When CoTi₅N₆ (space group No. 12) is calculated with r²SCAN, the N_3d(E_F) of Co in states/(eV·Co atom) is 0.54, the N_3d(E_F) of Ti in states/(eV·Ti atom) is 0.61 and the N_2p(E_F) of N in states/(eV·N atom) is 0.098.